{"compound": "ScMoN2(10-11) surface", "space_group": "P6_3/mmc, No. 194", "method": "r2SCAN meta-GGA", "work function [eV]": 2.36}
{"compound": "Mg2PdAu5Zn2Al2(01-14) surface", "space_group": "P-3m1, No. 164", "method": "r2SCAN meta-GGA", "work function [eV]": 4.50}
{"compound": "La2CuN3(1 1 0) surface", "space_group": "Immm, No. 71", "method": "r²SCAN+rVV10", "work function [eV]": 3.81}
{"compound": "V5Ag(0 0 1) surface", "space_group": "P4/nmm, No. 129", "method": "r2SCAN meta-GGA", "work function [eV]": 3.94}
{"compound": "tetragonal diiron boride(1 1 1) surface", "method": "r2SCAN meta-GGA", "work function [eV]": 4.31, "lab value": "Fe2B (I4/mcm): work function = 3.3 eV"}
{"compound": "ScRhTe", "space_group": "P63mc", "system": "(10-10) surface", "method": "r2SCAN meta-GGA", "work function [eV]": 3.68}
{"compound": "Sr2Pt6Si(11-20) surface", "space_group": "R-3m, No. 166", "method": "r2SCAN meta-GGA", "work function [eV]": 3.88}
{"compound": "ScNi3(1 0 0) surface", "space_group": "P4_12_12, No. 92", "method": "r2SCAN meta-GGA", "work function [eV]": 4.08}
{"compound": "Ru2AlGe(1 1 0) surface", "space_group": "Fm-3m, No. 225", "method": "r2SCAN meta-GGA", "work function [eV]": 4.72}
{"compound": "Mg2Ni3Pt(11-20) surface", "space_group": "P6_3/mmc, No. 194", "method": "r2SCAN meta-GGA", "work function [eV]": 4.06}
{"compound": "Mn3SnC(3 1 0) surface", "space_group": "Pm-3m, No. 221", "method": "r2SCAN meta-GGA", "work function [eV]": 4.16}
{"compound": "Na2Ba4C12H7(0001) surface", "space_group": "P-3m1, No. 164", "method": "r²SCAN+rVV10", "work function [eV]": 1.55}
{"compound": "LiCuSi2B12(1 1 0) surface", "space_group": "C2/m, No. 12", "method": "r2SCAN meta-GGA", "work function [eV]": 4.59}
{"compound": "V3NiO(0 1 0) surface", "space_group": "Cmcm, No. 63", "system": "NSP calculation", "method": "r2SCAN meta-GGA", "work function [eV]": 4.17}
{"compound": "Sc4Cu7Be(01-11) surface", "space_group": "P-3m1, No. 164", "method": "r2SCAN meta-GGA", "work function [eV]": 3.28}
{"compound": "CuIrTe4(0 1 0) surface", "space_group": "P2_1/c, No. 14", "method": "r²SCAN+rVV10", "work function [eV]": 4.65}
{"compound": "Ta3SiC(1 3 0) surface", "space_group": "Cmcm, No. 63", "method": "r2SCAN meta-GGA", "work function [eV]": 4.29}
{"compound": "YZrWOs3(11-20) surface", "space_group": "P6_3mc, No. 186", "method": "r2SCAN meta-GGA", "work function [eV]": 3.86}
{"compound": "TaNb4C5(1 0 5) surface", "space_group": "Immm, No. 71", "method": "r2SCAN meta-GGA", "work function [eV]": 3.61}
{"compound": "Li2PtSb(1 1 0) surface", "space_group": "F-43m, No. 216", "method": "r²SCAN+rVV10", "work function [eV]": 4.14}
{"compound": "CaPd4Al", "space_group": "P4/mmm", "system": "(110) surface", "method": "r2SCAN meta-GGA", "work function [eV]": 3.93}
{"compound": "Y3HfN4(01-18) surface", "space_group": "R-3m, No. 166", "method": "r2SCAN meta-GGA", "work function [eV]": 1.78}
{"compound": "Ti3P-type Nb3Si(2 1 0) surface", "method": "r2SCAN meta-GGA", "work function [eV]": 3.96}
{"compound": "Pt3AgSn4(10-11) surface", "space_group": "P-3m1, No. 164", "method": "r2SCAN meta-GGA", "work function [eV]": 4.48}